r²SCAN gives interstitial-type H defect near the interface of a monoclinic HfO₂(001) layer on non-crystalline SiO₂ (site in a-SiO₂ at 6.3 Å from interface no. 1, bound to 1 O in the +1 state and to 1 Si in the -1 state) (remark: one site in one model; shallow levels aren't counted; its depth differs with its charge) a thermodynamically stable charge state at EF = E_VBM of monoclinic HfO₂ of 1 e and a lowest-formation-energy charge state for EF at the conduction band edge of m-HfO₂ of -1 e.